Simulation summary

crystal; symmetry; theory; remark; result
cubic AlGa3Co8Ta4; Pm-3m, no. 221; r2SCAN meta-GGA; -; "maximum atomic magnetic moment μ_max 1.16 μB; spontaneous magnetization 0.45 T; magnitude of the spin polarization at the Fermi level 100 %; ferromagnetic stabilization energy relative to the lowest competing magnetic order 131 meV per magnetic atom"
orthorhombic ZrCu2Rb2Te4 (010); C222, no. 21; the study of adsorption in HSE06 (starting from r2SCAN+rVV10's structures); at this coverage; HSE06 adsorption energy of H 1.20 eV